Task: estimate the r²SCAN result for MgRu$_2$O$_6$ (#150).
Answer: average Mg vibrational frequency ω$_{av}$ 360 cm-1, average Ru vibrational frequency ω$_{av}$ 250 cm-1 and average O vibrational frequency ω$_{av}$ 460 cm-1

Task: estimate the r²SCAN result for ScGa$_2$ (#74).
Answer: average Sc vibrational frequency ω$_{av}$ 188 cm-1 and average Ga vibrational frequency ω$_{av}$ 151 cm-1

Q: What does r2SCAN+U give for Dy$_2$Co(SO$_4$)$_2$(TeO$_3$)$_2$ (#2)?
A: The average Dy vibrational frequency ω$_{av}$ is 131 cm-1, the average Co vibrational frequency ω$_{av}$ is 215 cm-1, the average Te vibrational frequency ω$_{av}$ is 188 cm-1, the average S vibrational frequency ω$_{av}$ is 687 cm-1 and the average O vibrational frequency ω$_{av}$ is 479 cm-1.

Task: estimate the r²SCAN result for scheelite-type yttrium orthovanadate.
Answer: average Y vibrational frequency ω$_{av}$ 175 cm-1, average V vibrational frequency ω$_{av}$ 406 cm-1 and average O vibrational frequency ω$_{av}$ 441 cm-1

Task: estimate the r2SCAN+rVV10 result for Sr$_3$TaAs$_3$O (#62).
Answer: average Sr vibrational frequency ω$_{av}$ 117 cm-1, average Ta vibrational frequency ω$_{av}$ 159 cm-1, average As vibrational frequency ω$_{av}$ 151 cm-1 and average O vibrational frequency ω$_{av}$ 427 cm-1

Q: What does r2SCAN+rVV10 give for Ba$_4$TiSb$_4$ (#137)?
A: The average Ba vibrational frequency ω$_{av}$ is 74 cm-1, the average Ti vibrational frequency ω$_{av}$ is 232 cm-1 and the average Sb vibrational frequency ω$_{av}$ is 92 cm-1.

Q: What does r²SCAN give for Na$_2$TiSi$_4$O$_{11}$·2H$_2$O (#90)?
A: The average Na vibrational frequency ω$_{av}$ is 189 cm-1, the average Ti vibrational frequency ω$_{av}$ is 365 cm-1, the average H vibrational frequency ω$_{av}$ is 1679 cm-1, the average Si vibrational frequency ω$_{av}$ is 607 cm-1 and the average O vibrational frequency ω$_{av}$ is 478 cm-1.

Q: What does r2SCAN+rVV10 give for WMoSe4 (P-3m1)?
A: The average W vibrational frequency ω$_{av}$ is 168 cm-1, the average Mo vibrational frequency ω$_{av}$ is 234 cm-1 and the average Se vibrational frequency ω$_{av}$ is 196 cm-1.

Q: What does r²SCAN give for Cu3AsSe2S2 (Fmm2)?
A: The average Cu vibrational frequency ω$_{av}$ is 123 cm-1, the average As vibrational frequency ω$_{av}$ is 177 cm-1, the average Se vibrational frequency ω$_{av}$ is 149 cm-1 and the average S vibrational frequency ω$_{av}$ is 246 cm-1.

Task: estimate the r²SCAN result for Sn3Ge (P-4m2).
Answer: average Sn vibrational frequency ω$_{av}$ 125 cm-1 and average Ge vibrational frequency ω$_{av}$ 163 cm-1

Q: What does r²SCAN give for Ca$_2$BiInO$_6$ (#14)?
A: The average Ca vibrational frequency ω$_{av}$ is 209 cm-1, the average Bi vibrational frequency ω$_{av}$ is 162 cm-1, the average In vibrational frequency ω$_{av}$ is 175 cm-1 and the average O vibrational frequency ω$_{av}$ is 384 cm-1.

Q: What does r2SCAN+U give for braunite Mn$_7$SiO$_{12}$?
A: The average Mn vibrational frequency ω$_{av}$ is 257 cm-1, the average Si vibrational frequency ω$_{av}$ is 595 cm-1 and the average O vibrational frequency ω$_{av}$ is 447 cm-1.